Computed values

wurtzite Al0.75Sc0.25N with Mg on 6.25% of the cation sites and compensating vacancies on 2.08% of the N sites, stress-free, one quasi-random Al33Sc12Mg3N47 cell, lowest unconstrained path found for polarization reversal in 48 formula units | r²SCAN+rVV10 (remark: not checked against measurements) | ferroelectric switching energy barrier: 65.4 meV per formula unit
RuO(CHD)(ad) → RuO(ad) + CHD(ad) on ruthenium (10-15), chd: 1,3-cyclohexadiene | rev-vdW-DF2 | breaking Ru-C bond distance at the TS: 3.35 Å | transition-state imaginary-mode wavenumber with immobile slab atoms, sign dropped: 101 cm⁻¹ | net Bader charge of the adsorbate at the transition state: -0.89 e | zero-point energy contribution to the forward activation barrier: 0.01 eV
one Se atom on free-standing monolayer h-BN with a single N vacancy, the relaxed defect's two sides differ, and one is called the upper | transition-state theory on RPBE-D3(0) on r²SCAN+rVV10 geometries (remark: not checked against measurements; only between two bound sites, not for getting free; leaving the opening costs more; rough, by a factor of ten or more; no tunnelling) | log10 of the rate of crossing the barrier through the sheet in s⁻¹ (from where it lands from above, 25 °C): -48.4 | log10 of the rate of crossing the barrier through the sheet in s⁻¹ (from where it lands from above, 400 °C): -14.6
InGaZnO4 (R3m) with Ti on 25% of the In sites (3.1×10²¹ cm⁻³), crystal with Ga and Zn in separate layers, periodic array of neutral dopants, at the undoped r2SCAN lattice, no spin-orbit coupling | LAK on r²SCAN geometries (remark: not checked against measurements; dopant states pin the Fermi level, so the carrier count is an estimate) | mean energy of the lowest majority-spin Ti d level in the conduction band (above the valence band edge): 2.74 eV | bottom of the lowest majority-spin Ti d level in the conduction band (above the valence band edge): 2.47 eV | top of the lowest majority-spin Ti d level in the conduction band (above the valence band edge): 2.91 eV | occupancy of the lowest majority-spin Ti d resonance in the conduction band: 85 % | share on Ti of the lowest majority-spin Ti d level in the conduction band: 84 %
gas-phase dissociative ionization e⁻ + WF5(NEtMe) → WF5⁺ + NEtMe + 2 e⁻ | ωB97M-V//ωB97X-D3(BJ) (remark: not checked against measurements) | 0 K thermochemical threshold energy: 12.13 eV
the reaction SiBr2Cl* → SiBrCl* + Br* on Si-terminated TaSi2(10-12) | RPBE//rev-vdW-DF2 (remark: not checked against measurements) | ΔE of reaction with adsorbates at infinite separation: -0.33 eV
insertion channel of the gas-phase SiH2 + IrCl3 reaction leading to Ir(SiH2Cl)Cl2 | ωB97X-D3(BJ) | Hirshfeld atomic charge q(Ir) in the product: 0.16 e | Hirshfeld atomic charge q(Si) in the product: 0.27 e
hafnium zirconate in P-1, No. 2, Au atom occupying a Zr lattice site, ordered phase of the alloy | G0W0@r²SCAN + r²SCAN relaxation energies (remark: spin-orbit coupling matters here, and is left out; less sure for a partly filled d or f shell; the host's gap may be too narrow; not converged with the cell's size; not checked against measurements) | charge-state transition level (-1/-2) referenced to the VBM: 3.25 eV | charge-state transition level (-2/-3) referenced to the VBM: 3.78 eV
InGaZnO4 quenched into the amorphous state at 3 K ps⁻¹, Zn atom (neighbours O at 1.88, 1.91, 2.08 and 2.39 Å; nearest metal Zn at 3.08 Å; 2.67 Å from the defect) at interstitial H (charge +1; as a hydroxyl; nearest metals Zn at 2.6 Å, Ga at 2.6 Å, Zn at 2.7 Å, In at 2.8 Å and In at 3.2 Å) | HSE06 on r²SCAN geometries (remark: such values missed their lab check; a learned potential made the glass; includes a lasting rearrangement of the glass; the sign means little, as η is near 1) | zinc-67 quadrupolar coupling C_Q: 44.2 MHz | EFG asymmetry parameter η: 0.93
amorphous phase of In-Ga-Zn-O with 3:2:1 cation stoichiometry, O atom (bonded to 1 In, 2 Ga and 1 Zn at 1.89 to 2.24 Å), pristine structure from quench run 2 | LAK on r²SCAN geometries (remark: such values missed their lab check; a learned potential made the glass) | C_Q(¹⁷O): -1.72 MHz
amorphous phase of Si4O5N2, reaction Si-N + H2O → Si-OH + H-N of one molecule with one Si-N bond, at one 1.84 Å bond picked for a low transition state and for a low product, with the attacked Si bonded to 3 O and 1 N, and the leaving N to 3 Si at angles of 110° and 142° to the bond | PBE0-D3(BJ) on r²SCAN+rVV10 geometries (remark: not checked against measurements; a learned potential made the glass) | pre-reaction complex (PRC) formation energy from the free gas molecule and the empty glass host: -0.20 eV
amorphous HfO2 with 6.7 OH per nm², reaction O-[C3H9Si]* + HfCp(NMe2)3 → O-Hf(C5H5)(NMe2)2* + [C3H9Si]NMe2 (HfCp(NMe2)3 = (cyclopentadienyl)tris(dimethylamido)hafnium) at a full inhibitor layer of (dimethylamino)trimethylsilane (bound by SiMe3(NMe2) + H* → SiC3H9* + C2H7N; 2.5 per nm²), less one molecule per cell,, 1.19 nm² cell | HSE06-D3(BJ)//r²SCAN+rVV10 (remark: not checked against measurements; one patch of a glass that a learned potential made; other bonds change too) | reaction energy before product desorption, relative to the separated reactants: -0.99 eV | ΔE, separated reactants → separated products: -0.49 eV
reaction cyclo[C(CH3)CH2CH2CHCH]* → MeCpH* + H* on Sc/Si-terminated ScSi(010) (axes c < a < b), MeCpH: 1-methylcyclopentadiene | harmonic transition-state theory on rev-vdW-DF2 (remark: this method missed its lab check on barriers; the program warned about an electronic state; the barrier may be too low, as DFT didn't follow the whole path) | log10 k_fwd (s⁻¹) at 200 °C: 5.9 | log10 k_fwd (s⁻¹) at 300 °C: 7.1 | log10 k_fwd (s⁻¹) at 400 °C: 7.9
cubic aluminium arsenide, Be atom occupying an Al lattice site, q = -1 | r2SCAN | d(Be–As) for the 4 closest As atoms: 2.31 Å | stretching force constant between beryllium and each of its 4 nearest arsenic atoms: 3.4 eV/Å²
otherwise H-passivated Ge(001)-2×1 surface, reaction H2O(g) → OH* + H* (dissociative adsorption) at the two atoms of one dimer (bare Ge and bare Ge), in-plane supercell area 2.56 nm² | r²SCAN+rVV10 | transition-state interatomic distance of the O–Ge bond made in the reaction: 1.96 Å | transition-state interatomic distance of the H–Ge bond made in the reaction: 1.79 Å | R(O-H) in the transition-state geometry, bond broken: 1.36 Å | lower limit of the transition-state imaginary frequency: 1254 cm⁻¹
wurtzite beryllia, H interstitial complexed with a missing Be atom, charge -1, atom: Be with 4 O at 1.57 to 1.69 Å, 2.6 Å from the defect | PBEsol ΔSCF on r²SCAN geometries (remark: such values missed their lab check, which had only other elements) | Be 1s BE shift vs. pristine crystal: -0.98 eV
reaction TiBr4(g) + 9/2 SiH2Cl2(g) → TiSi(s) + 3 SiHCl3(g) + 1/2 SiBr2(g) + 3/2 H2(g) + 3 HBr(g) | ωB97M-V with measured sublimation enthalpies and rev-vdW-DF2's formation energy of the solid (remark: this method missed its lab check) | enthalpy of reaction at 298 K: 1.72 eV
Al substituting for Hf at the 180° domain wall on (010) in ferroelectric orthorhombic (Pca2_1) Hf0.5Zr0.5O2, tetragonal pattern preserved, polar layers aligned, layered cation ordering alternating along c, charge state -1, defect at (0, 0, 0) in the nonpolar parent cell, one defect per 53 Å² of wall area, wall motion with O remaining inside its cation tetrahedron | r²SCAN on r²SCAN+rVV10 geometries (remark: not checked against measurements) | barrier to domain-wall motion in the defect-free reference, same wall area: 0.158 eV
beta-trisilicon tetranitride, B atom occupying a Si lattice site complexed with a B atom occupying a Si lattice site, charge -1, spin 1/2, about Cs symmetry, nucleus: N with 2 B at 1.71 to 1.73 Å and 1 Si at 1.81 Å, with the most spin | r²SCAN on HSE06 geometries | quadrupolar coupling constant C_Q for nitrogen-14: 3.20 MHz | integrated spin magnetization in the atom's Voronoi volume: 0.793 electrons
reaction SiCl2SiCl3* → SiCl3* + SiCl2* on Si-terminated tetragonal MoSi2(112) precovered with 3.2 CH per nm², slab cell with a surface area of 1.24 nm² | r²SCAN+rVV10//rev-vdW-DF2 (remark: the same calculation in rev-vdW-DF2 missed its lab check on clean surfaces' barriers; the barrier may be too high, as the path starts above the reactants' lowest state; the surface itself rearranges; the clean surface's value is doubtful) | change in transition-state energy from the clean surface, with both energies relative to the gas: 0.05 eV
the gas-phase dissociative electron attachment e⁻ + CuCl(py) → Cu(py) + Cl⁻, py: pyridine | PBE0-D3(BJ)//ωB97X-D3(BJ) (remark: not checked against measurements) | 0 K thermochemical threshold energy: 1.44 eV
SiBrCl3_ad → SiBrCl2_ad + Cl_ad on TiSi2(021) (C49 phase, Si termination, axes b > c > a) | r²SCAN+rVV10//rev-vdW-DF2 (remark: not checked against measurements) | ΔE of reaction with adsorbates at infinite separation: -1.32 eV
gas-phase WBr homolysis to W and Br | PBE0-D3(BJ)//ωB97X-D3(BJ) (remark: not checked against measurements; a ground state's spin is unsure) | bond dissociation energy at 0 K: 3.58 eV
amorphous indium gallium oxide with an atomic In:Ga ratio of 1:1, O atom (bonded to 3 In and 1 Ga; 3.94 Å from the defect) at an O vacancy (charge +2; the missing O was bonded to 2 In and 1 Ga; nearest metals In at 2.1 Å, In at 2.7 Å, Ga at 3.0 Å, Ga at 3.1 Å and Ga at 3.2 Å) | r2SCAN (remark: such values missed their lab check; a learned potential made the glass; includes a lasting rearrangement of the glass) | C_Q(¹⁷O): 1.66 MHz | EFG asymmetry parameter η: 0.23